Within PBEsol+D3(BJ), AlCuAg (C2/m, #12) is found to have a DOS within ~0.2 eV of EF of 0.242 states/eV per atom.